## InGaZnO4 in a low-density amorphous state at 5.53 g/cm³, In atom (with a share of the trapped electrons; neighbours O at 2.18, 2.18, 2.22, 2.28 and 2.46 Å; nearest metal Zn at 2.89 Å; 3.85 Å from the defect) at interstitial H (charge -1; as a hydroxyl; nearest metals Ga at 2.3 Å, Zn at 2.4 Å, Zn at 2.7 Å, Ga at 2.8 Å and In at 2.9 Å)
HSE06 ΔSCF on r²SCAN geometries results
remark: not checked against measurements; a learned potential made the glass; metals trap two of the electrons, and in HSE06 such forms are almost never as stable as charge +1; without the cell's charged background, about 0.2 eV higher per unit of positive charge
In 3d core-level binding energy shift relative to the In average in the defect-free film: -0.23 eV